Simulation summary

r2SCAN run on tetragonal Zr₂B (space group I4/mcm) finished: total magnetic moment per atom = 0.00 μB per atom